Computed values

Crystal  Symmetry  Case  Theory  Remark  Result
monoclinic HfO2  -  Hf-site Sc adjacent to Cu at an interstitial site, charge -1, spin 1/2, about C1 symmetry, nucleus: O with 1 Cu at 1.94 Å, 2 Hf at 2.09 to 2.13 Å and 1 Sc at 2.14 Å, 1.94 Å from the atom with the most spin  PBEsol on HSE06 geometries  this charge is never the stable one  isotropic part of the ¹⁷O hyperfine tensor -20.5 MHz; anisotropic ¹⁷O hyperfine coupling constant b (A∥ = a + 2b) -10.8 MHz; ¹⁷O quadrupole coupling constant -2.56 MHz; atomic spin population (Voronoi partitioning) 0.068 electrons
α-Al2O3  R-3c  Ga on Al's site next to interstitial Cu, charge +3, spin 1, about C1 symmetry, nucleus: O with 1 Cu at 1.90 Å, 3 Al at 1.90 to 2.11 Å and 1 Ga at 2.20 Å, 1.9 Å from the atom with the most spin  HSE06  -  isotropic part of the ¹⁷O hyperfine tensor -18.4 MHz; anisotropic ¹⁷O hyperfine coupling constant b (A∥ = a + 2b) -15.5 MHz; ¹⁷O quadrupole coupling constant -3.59 MHz; quadrupolar asymmetry parameter η_Q 0.83; atomic spin population (Voronoi partitioning) 0.164 electrons; site-projected net spin of s character (PAW sphere) 0.006 electrons